First-principles data

compound	system	method	remark	result
amorphous In-Ga-Zn-O (In:Ga:Zn = 3:2:1)	O atom (bonded to 1 In, 1 Ga and 2 Zn at 1.96 to 2.32 Å), defect-free, quenched sample 3	r2SCAN	such values missed their lab check; a learned potential made the glass	quadrupole coupling C_Q of ¹⁷O -1.49 MHz; field-gradient asymmetry η 0.81
amorphous Ga-Zn oxide (Ga:Zn = 5:1)	O atom (neighbours Ga at 1.89 Å (which has 4 O), Ga at 1.93 Å (4 O), Ga at 1.94 Å (4 O); 2.22 Å from the defect) at an O vacancy (charge +2; the missing O was bonded to 3 Ga; nearest metals Ga at 2.2 Å, Ga at 2.3 Å, Ga at 2.4 Å, Ga at 2.9 Å and Ga at 3.3 Å)	r2SCAN	such values missed their lab check; a learned potential made the glass	quadrupole coupling C_Q of ¹⁷O 7.20 MHz; field-gradient asymmetry η 0.19
amorphous In-Ga-Zn-O (In:Ga:Zn = 5:1:6)	O atom (bonded to 3 In; 2.35 Å from the defect) at interstitial H (charge -1; as a hydroxyl; nearest metals Zn at 2.4 Å, Zn at 2.4 Å, In at 2.6 Å, In at 2.7 Å and Ga at 3.1 Å)	r2SCAN	such values missed their lab check; a learned potential made the glass; it may ionize in a larger cell; metals trap two of the electrons, and in HSE06 such forms are almost never as stable as charge +1	quadrupole coupling C_Q of ¹⁷O 4.58 MHz; field-gradient asymmetry η 0.70
amorphous In-Ga-Zn oxide (In:Ga:Zn = 2:1:3)	O atom (bonded to 1 In and 3 Zn; 3.30 Å from the defect) at an O vacancy (charge 0; the missing O was bonded to 3 In and 1 Zn; nearest metals Zn at 1.9 Å, In at 1.9 Å, In at 2.1 Å, In at 2.3 Å and Ga at 3.3 Å)	HSE06 on r²SCAN geometries	such values missed their lab check; a learned potential made the glass	quadrupole coupling C_Q of ¹⁷O -1.18 MHz